Computed values

CrLaSe₃ in Pnma, No. 62, (010) facet, 5.9 Å film by r²SCAN -> magnetic moment per atom 0.60 μ_B/atom
double perovskite MnCoLa₂O₆ in P2₁/c, No. 14, (010) facet, 8.1 Å film by HSE06 -> magnetic moment per atom 0.60 μ_B/atom
Ni₃Rh₃IrW in P4̄m2, No. 115 by MS-PBEl -> magnetic moment per atom 0.31 μ_B/atom
GaMn₂Mo in P4/mmm, No. 123, (110) facet, 6.3 Å film by PBEsol (remark: doubtful) -> magnetic moment per atom 0.68 μ_B/atom
CoFeSi, (010) film, about 7 Å thick by BEEF-vdW -> magnetic moment per atom 1.04 μ_B/atom
Al₂Co₂Ti in R3m, No. 160, (112̄0) facet, 6.9 Å film by PBEsol (remark: doubtful: the cells may differ in a second way, such as a distortion that only some of them made, so their differences needn't come from the stated change) -> magnetic moment per atom 0.18 μ_B/atom
In₄Ir₃CoFe₄Ti₄ in P4̄3m, No. 215 by PBEsol -> magnetic moment per atom 0.02 μ_B/atom
trirutile NiSb₂O₆ by HISS -> magnetic moment per atom 0.22 μ_B/atom
VMg₅O₆ in C2/m, No. 12, (010) facet, 4.5 Å film by HSEsol -> magnetic moment per atom 0.21 μ_B/atom
Ru2CoNi in R-3m, (11-20) surface, 3.9 Å film by HSE06 -> magnetic moment per atom 1.59 μ_B/atom
Ni₅Co in Cmmm, No. 65 by optB88-vdW -> magnetic moment per atom 0.80 μ_B/atom
TlRuF₆ in R3̄m, No. 166, (112̄0) facet, 11.5 Å film by optPBE-vdW -> magnetic moment per atom 0.38 μ_B/atom
NiPdPtFe in I4̄m2, No. 119, (100) facet, 7.6 Å film by BEEF-vdW -> magnetic moment per atom 1.15 μ_B/atom
TiSrF₆, (110) film, about 9 Å thick (on the ordered crystal's own axes), with H for the outermost F by r²SCAN -> magnetic moment per atom 0.01 μ_B/atom
FeMoCr₂Ta₂ in C2/m, No. 12 by MS1 -> magnetic moment per atom 0.54 μ_B/atom
FeNaP in P4/nmm, No. 129, (101) facet, 13.1 Å film by PBEsol -> magnetic moment per atom 0.10 μ_B/atom